Simulation summary

HSE06 on r2SCAN+rVV10 geometries gives an unsupported 6-cation-layer Hf₀.₅Zr₀.₅O₂ (100) slab cleaved from the centrosymmetric orthorhombic Pbcn phase (indexed on a 4.9 × 5.7 × 5.2 Å cell, Hf and Zr in alternate planes, with 1 H2O taken up on each face per 30 Å² cell) (remark: not checked against measurements) an energy with respect to the bulk monoclinic (P21/c) phase and isolated H₂O at 0 K of 366.0 meV per cation and a bulk energy difference ΔE, parent phase minus monoclinic (P21/c) phase of 84.1 meV per cation.

PBEsol on r2SCAN+rVV10 geometries predicts that rutile TiO2 with 2 B for Ti and 1 O vacancy in 16 formula units (lowest arrangement found, stress-free, space group P1, the ideal rutile cell's axes a ≤ b) (remark: not checked against measurements) has an average Born effective charge of O along the a axis of -2.78 e, an average Born dynamical charge of O along b of -2.83 e and a site-averaged BEC of O along c of -3.24 e.

DD-PBE0 on HSE06 geometries gives a pair made of C-site N and a Si monovacancy (NC–VSi) in 4H-SiC (4H polytype, charge 0, spin 3/2, on the hexagonal site of C and the quasi-cubic site of Si, about Cs symmetry, nucleus: C with 4 Si at 1.88 to 1.91 Å, 2.92 Å from the atom with the most spin, mean of 2 alike) (remark: a state with opposed spins is lower; not HSE06's ground state) a carbon-13 contact hyperfine coupling of 6.73 MHz, a b(¹³C) (where A∥ = a + 2b) of 1.65 MHz and a N↑ − N↓ in the atom's Voronoi cell of 0.045 electrons.

DFT-r2SCAN gives an In atom (bonded to 5 O; to 4 O without the defect; 2.84 Å from the defect) at interstitial H (charge +1; as a hydroxyl; nearest metals Ga at 2.5 Å, Ga at 2.7 Å, In at 2.8 Å, Ga at 3.3 Å and Ga at 3.9 Å) in amorphous InGaZnO4 of low density (4.75 g/cm³) (remark: not checked against measurements; a learned potential made the glass; includes a lasting rearrangement of the glass; without the cell's charged background, about 0.2 eV higher per unit of positive charge; with the core hole its sign may differ) an initial-state In 1s binding energy relative to the average for indium in the defect-free film of 0.16 eV and an initial-state In 1s core-level binding energy shift relative to the same atom in the defect-free structure of -0.20 eV.

LAK + Boltzmann transport with a constant relaxation time predicts that SnMo6Se8 (R-3) (r2SCAN structure) (remark: the same calculation in r2SCAN missed its lab check on Hall coefficients for a constant mean free path; the mean Hall coefficient's sign depends on the scattering that is assumed) has a normal Hall coefficient at 295 K (low field along a, negative for n-type conduction) of -1.07 ×10⁻¹⁰ m³/C, an ordinary part of the weak-field Hall coefficient at 295 K for H//c (R_H < 0 if electron-like) of -13.3 ×10⁻¹⁰ m³/C and an ordinary Hall coefficient R_0 in the weak-field limit at 295 K, averaged over directions (negative for electron-like carriers) of -5.15 ×10⁻¹⁰ m³/C.

r2SCAN+rVV10 predicts that ZrO₂:Ce (Pca2₁, Ce on 6.25% of cation sites) (clamped to the polar phase's (111) plane at -2% biaxial strain, in its own lowest orientation, one quasi-random Zr30Ce2O64 cell) (remark: not checked against measurements) has a ΔE vs. polar Pca21 film of -0.3 meV per formula unit.

r2SCAN+rVV10 predicts that a vacuum-separated HfO₂ (100) slab containing 6 cation planes and constructed from the antipolar orthorhombic structure (space group Pbca) (indexed on a 10.0 × 5.2 × 5.0 Å cell, with 4 H2O taken up on each face per 26 Å² cell) (remark: not checked against measurements; some molecules are loosely bound and turn easily; sensitive to the arrangement of H) has a magnitude of the vacuum-level step across the film of 0.01 eV and an ionization potential change ΔI compared with the bare slab (bulk valence band top to vacuum level, both faces averaged) of -0.03 eV.

r2SCAN+rVV10 gives a C atom (in C3H6O; bonded to O and 2 C, and to O of the surface) of reacted acetone (inserted into a surface Si-O bond) on F/a-SiO₂ at 4.1 F atoms nm⁻² (coverage 0.69 per nm²) (remark: one small patch, and a learned potential made the glass; the surface is metastable, as it has a lower form; other products may be lower) a bonded C–O distance of 1.43 Å, a shortest C-C bond distance of 1.51 Å, a C-C bond length (max) of 1.52 Å, an adsorbate–surface C–O bond length of 1.41 Å and a height h above the top non-H atom of the adsorbate-free slab of -0.7 Å.

HISS predicts that N vacancy close to the Si(001)/Si₄O₅N₂ interface (2.1 Å into the amorphous Si4O5N2 from interface 1, at a site bonded to 3 Si, Fermi level at the VBM of Si, against N2 molecules) (remark: one site in one model; the defect moves or rebonds away from this site; not converged with the cell's size; not checked against measurements) has a formation energy of the defect with charge q = 0 of 4.01 eV.

r2SCAN+rVV10 predicts that hcp Ru(0001) under a graphene monolayer (101 Å² surface cell) has a mean Ru-C nearest-neighbour distance for bonds between added atoms and the substrate of 2.45 Å.

ωB97M-V//ωB97X-D3(BJ) predicts that gaseous WF5Cl (name: chloropentafluorotungsten) (remark: not checked against measurements) has an IP_vert of 12.90 eV, an adiabatic ionization energy of 11.61 eV, a vertical electron affinity of 3.17 eV, an adiabatic electron affinity of 3.57 eV and an anion VDE of 4.04 eV.

r2SCAN+rVV10 gives RuCp2 adsorbed on β-Si3N4(0001) with 6.0 NH2 and 6.0 NH per nm² (coverage 0.67 per nm², intact) (remark: not checked against measurements) an adsorption energy (negative if bound) of -0.56 eV.